ordered ZnS$_{0.6}$Se$_{0.4}$ in R3m, No. 160, +3% (10$\bar{1}$0) biaxial strain by DFT (LDA) => average volume per atom 20.6 Å3/atom
hcp Pd by DFT-PBE => average Fermi velocity 2.379 10⁵ m/s